When the band of the symmetric N-C stretch of CH3 bonded to N (mixed with the rock of CH3 bonded to N; 3 modes per cell) at the reacting site after the step N-H* + Hf(NMe2)4 → N-Hf(NMe2)3* + HNMe2 on β-Si3N4(0001) with NH2 and NH coverages of 6.0 and 6.0 nm⁻² (1.5 nm² per periodic cell) is calculated with r2SCAN+rVV10 (remark: such values missed their lab check in r2SCAN+rVV10; the product may have lower forms), the mean harmonic wavenumber weighted by IR intensity is 971 1/cm and the harmonic vibrational frequency upon H-to-D isotopic substitution is 834 1/cm.

When an O atom (neighbours Ga at 1.85 Å (which has 4 O), In at 2.19 Å (6 O), In at 2.23 Å (6 O), In at 2.63 Å (6 O); 3.93 Å from the defect) at an O vacancy (charge +2; the missing O was bonded to 2 Ga and 1 Zn; nearest metals Ga at 2.3 Å, Zn at 2.4 Å, Ga at 2.4 Å, Ga at 3.1 Å and In at 3.5 Å) in InGaZnO4 (amorphous) is calculated with r2SCAN with a full core hole (remark: such values missed their lab check; a learned potential made the glass), the defect-induced shift of the same atom's O K-edge onset is 0.41 eV and the shift in the center of gravity of the O K-edge absorption relative to the same atom without the defect is -0.14 eV.

We ran r2SCAN ΔSCF on r2SCAN+rVV10 geometries on a surface W atom (bonded to 10 W, and to F of the adsorbate; level with the adsorbate-free surface's top heavy atom; one of 8 alike) beside reacted MoF6 (split into F4Mo (on W) and 2 × F (on W)) on bare (110)-oriented tungsten surface (surface concentration Γ = 0.88 nm⁻²) (remark: its lab check passed, but had no case like this; other products may be lower) and found that its binding energy of the W 4f7/2 photoemission line (zero at the Fermi level, calibrated using one measured line) is 31.41 eV, its W 4f7/2 chemical shift referenced to the substrate's own W 4f7/2 line is 0.02 eV, its W 4f7/2 BE shift from the substrate line (initial-state part only) is 0.13 eV and its final-state relaxation term in BE(W 4f7/2) − BE(substrate W 4f7/2) is -0.11 eV.

We ran r2SCAN+rVV10 on the reaction O-H* + ZrCl4 → O-ZrCl3* + HCl on non-crystalline SiO2 with 4.1 surface OH groups per square nanometer (in-plane cell area 1.45 nm²) (remark: one patch of a glass that a learned potential made; the slab has a lower form) and found that its dTS(H–Cl) of the bond formed in the reaction is 1.43 Å, its dTS(Zr–O) of the bond formed in the reaction is 2.12 Å, its O–H separation at the saddle point for the bond that breaks is 1.39 Å, its Zr–Cl separation at the saddle point for the bond that breaks is 2.81 Å, its TS imaginary frequency (lower bound) is 364 1/cm and its zero-point energy of the transition state less that of the separated reactants is -0.09 eV.

We ran LDA on r2SCAN+rVV10 geometries on a vacancy of O at the 180° domain wall on (010) in polar orthorhombic (Pca21) HfO2 (with the tetragonal pattern reversed and the polar layers in register, which is locally Pbca, charge +2, defect at (0.25, 0.75, 0.25) of the non-polar parent's cell, 3-fold O site, one defect per 53 Å² of wall, wall moving with oxygen staying in its cation tetrahedron) (remark: not checked against measurements) and found that its barrier to domain-wall motion in the defect-free reference, same wall area is 1.975 eV.

We ran rev-vdW-DF2//r2SCAN+rVV10 on the reaction SiMe2Cl2 → SiC2H6* + Cl* + Cl* (in which further bonds part too; SiMe2Cl2 = dichlorodimethylsilane) on Ru (0001), bare (in-plane cell area 1.01 nm²) (remark: r2SCAN+rVV10 missed its lab check on barriers) and found that its activation barrier from the adsorbed state is 0.47 eV and its transition-state energy relative to the separated reactants is -0.20 eV.

When the reaction of the SiGe model cluster SiH2(GeH3)-GeH3 with HF2⁻ and NH4⁺ in water that breaks the Si–Ge bond (reactants plus 3 explicit H2O, preformed etchant complex conc. 1 M, associative mechanism) is calculated with LC-ωPBE-D3(BJ)/SMD//B3LYP-D4 (remark: this method missed its lab check), the relative Gibbs energy of the pre-reactive complex (25 °C, separated reactants as zero) is 23.0 kJ mol⁻¹, the Gibbs free energy of the first transition state (Si-F bond formation and 2 H transfers) relative to the separated reactants at 25 °C is 78.6 kJ mol⁻¹, the free-energy difference at 25 °C (first intermediate, an adduct, minus separated reactants) is 68.8 kJ mol⁻¹, the ΔG(separated reactants → Int2) at 25 °C, with the bond cleaved and a new substituent on the central atom is 104.5 kJ mol⁻¹, the INT3 free energy at 25 °C referenced to infinitely separated reactants (after bond scission, with a new group on the reaction center) is 98.2 kJ mol⁻¹ and the Gibbs free energy of the product complex relative to the separated reactants at 25 °C is -40.6 kJ mol⁻¹.

We ran DD-PBE0 on an O vacancy binding two H atoms in amorphous In-Ga-Zn-O (In:Ga:Zn = 1:3:6) (remark: a learned potential made the glass; not checked against measurements) and found that its std. dev. over sites of the min. single-hop barrier height, 2 H on metals → H on metal + OH, q = 0 is 0.43 eV and its spread (1σ) over sites in the smallest single-hop diffusion barrier of H among the cations, charge state 0 is 0.31 eV.

We ran RPA@PBEsol//r2SCAN+rVV10 on aniline adsorbed on TiN(111), with a full layer of NH in the places of the next N (adsorbed as the whole molecule, 1.08 per square nanometre) (remark: not checked against measurements; an idealized termination) and found that its adsorption energy (negative if bound) is -0.47 eV.

We ran ωB97M-V//ωB97X-D3(BJ) on the gas-phase dissociative electron attachment e⁻ + TaOCl → TaCl + O⁻ (remark: not checked against measurements; a ground state's spin is unsure; spin-contaminated; lacks the spin-orbit correction) and found that its 0 K thermochemical threshold energy is 6.55 eV.

We ran HSE06-D3//r2SCAN+rVV10 on GaCl3 adsorbed on the fluorinated α-Al2O3(0001) surface with a bridging F density of 15.3 nm⁻² (adsorbed as the whole molecule, 0.73 per square nanometre) (remark: not checked against measurements; counts from the monomer, though the vapour can be largely dimers) and found that its adsorption energy (negative if bound) is -0.51 eV.

We ran LAK + Boltzmann transport with a constant mean free path on tetragonal Co1 In5 Y1 in P4/mmm (r2SCAN lattice parameters and atomic positions) (remark: the same calculation in r2SCAN missed its lab check) and found that its apparent charge-carrier density from the modulus of the mean Hall constant at 295 K is 3.38 ×10²² cm⁻³ and its ratio of Hall mobility to mean free path (in nm) at 295 K is 0.923 cm²/Vs.

We ran rev-vdW-DF2//r2SCAN+rVV10 on the etch reaction 1/2 In2O3(s) + 3 HCl(g) + 2 pyridine(g) → InCl3(py)2(g) + 1.5 H2O(g) (py = pyridine) of bulk In2O3 in Ia-3 (remark: only r2SCAN+rVV10 has a lab check's verdict) and found that its overall reaction energy per removed atom is -2.46 eV.

When Fe in place of Ti paired with a vacancy of O at the head-to-tail 90° domain wall on (101) in tetragonal PbTiO3 (charge +1, defect at (0.5, 0.5, 0.5) and (1, 0.5, 0.5) of the non-polar parent's cell, one defect per 89 Å² of wall) is calculated with r2SCAN on r2SCAN+rVV10 geometries (remark: not checked against measurements; the periodic cell distorts the wall's potential step; uncorrected for its images' field, which can attract the wall), the defect–domain-wall binding energy (positive = attractive) is 0.026 eV and the abs(ΔE) between the two domains is 0.505 eV.

We ran PBEsol + Boltzmann transport with a constant relaxation time on Ta3AlC2 MAX phase (r2SCAN lattice parameters and atomic positions) (remark: the same calculation in r2SCAN missed its lab check on Hall coefficients for a constant mean free path) and found that its initial slope dρ_H/dB of the ordinary Hall resistivity for B ∥ a at 295 K (negative if electron-like) is 0.766 ×10⁻¹⁰ m³/C, its 295 K low-field ordinary Hall coefficient (B along c, electrons negative, holes positive) is -67.3 ×10⁻¹⁰ m³/C and its directional mean of the ordinary Hall coefficient for ωcτ ≪ 1 at 295 K (RH < 0 for electrons) is -21.9 ×10⁻¹⁰ m³/C.

When one N2 molecule in Si36O75H6 model of amorphous SiO2 with a 1:6 OH-to-Si ratio (energetically preferred site in one glass model, centered 3.23 Å from the nearest atom of the unperturbed network, closest approach N–O at 3.16 Å) is calculated with rev-vdW-DF2 on r2SCAN+rVV10 geometries (remark: not checked against measurements; the glass is a bond-switching model), the incorporation energy relative to the isolated gas species (negative if bound) is -0.29 eV.

We ran ωB97M-V//ωB97X-D3(BJ) on the gas-phase dissociation Ti(MeCp)Cl3⁺ → Ti(MeCp)Cl2 + Cl⁺ (remark: not checked against measurements) and found that its ΔE of dissociation at 0 K is 7.43 eV.

When gaseous SnCl(OMe)⁻ (doublet, anion of: chloro(methoxo)tin) is calculated with ωB97X-D3(BJ), the Hirshfeld atomic charge of Sn is -0.12 e, the Hirshfeld atomic charge of Cl is -0.43 e, the q_Hirshfeld(OMe) is -0.45 e, the Hirshfeld spin population on the Sn atom is 0.88, the Hirshfeld spin population on the Cl atom is 0.05 and the OCH3 group spin population (Hirshfeld) is 0.07.

When one H atom replacing O in the W(001)/o-Hf0.5Zr0.5O2/W(001) structure (d = 1.9 Å from the electrode's outermost plane, interface 1, 2 Hf + 1 W coordination, 7.5×10¹³ cm^-2) is calculated with PBEsol (remark: one site in one model; the oxide holds a little charge at the Fermi level; only its sign was checked against measurements), the electron barrier shift (positive for an increase in effective work function) is 0.04 eV.

When (0001)-oriented wurtzite Al0.67Sc0.33N between shorted (111)-oriented aluminum electrodes (single-domain film of 16 cation layers, minority cations ordered in zigzag chains, sharp interfaces, fcc Al electrodes strained to the film lattice) is calculated with r2SCAN+rVV10 (remark: not checked against measurements; an electrode reconstructed), the zero-field Pz of the mid-film structure (layered hexagonal reference) is 106.9 μC cm⁻², the D-field in the middle of the film is 107.2 μC cm⁻² and the out-of-plane strain at the film center relative to bulk with the same in-plane lattice parameters is 0.1 %.

We ran PBEsol on Si solute at the Σ5(210)[001] STGB in fcc Cu (areal solute density 1/0.86 nm⁻²) (remark: the same calculation in r2SCAN missed its lab check) and found that its lowest segregation energy, referenced to a substitutional site in bulk Cu (negative values favour segregation) is -0.38 eV.

When gas-phase ligand exchange between TiBr4 and AlI3 to form TiBr3I and AlBrI2 is calculated with collision-limit rate theory on CCSD(T)//ωB97X-D3(BJ) (remark: not checked against measurements; no saddle was found, and the real rate may be far lower), the decadic logarithm of an upper limit on the reaction rate constant in cm³ per molecule per second at 100 °C in the high-pressure limit is -9.8, the decadic logarithm of an upper limit on the reaction rate constant in cm³ per molecule per second at 200 °C in the high-pressure limit is -9.8, the decadic logarithm of an upper limit on the reaction rate constant in cm³ per molecule per second at 300 °C in the high-pressure limit is -9.7 and the decadic logarithm of an upper limit on the reaction rate constant in cm³ per molecule per second at 400 °C in the high-pressure limit is -9.7.

We ran r2SCAN with HSE06 band edges on Al in an interstitial position in zinc blende CdS (remark: a lower state may be missing; a further charge may be stable) and found that its highest stable charge state is 3 e.

We ran DD-r2SCAN on C on N's site in wurtzite AlN in P63mc (net spin 0 μB at charge +3 and 1 μB at charge +2) (remark: one charge is never the lowest (negative U); a lower electronic state was found; the spin is unsure) and found that its transition level ε(+3/+2) measured from the VBM is 0.85 eV and its transition level ε(+3/+2) measured down from the CBM is 5.80 eV.

We ran LAK on r2SCAN geometries on a Ga atom (bonded to 4 O; 2.91 Å from the defect) at an O vacancy holding two H (charge 0; as two H on metals; the missing O was bonded to 2 In and 2 Zn; nearest metals Zn at 1.9 Å, In at 2.2 Å, Zn at 2.5 Å, In at 2.5 Å and Zn at 3.0 Å) in amorphous In-Ga-Zn-O (In:Ga:Zn = 3:1:1) (remark: such values missed their lab check; a learned potential made the glass) and found that its ⁷¹Ga quadrupolar coupling constant C_Q is -20.7 MHz.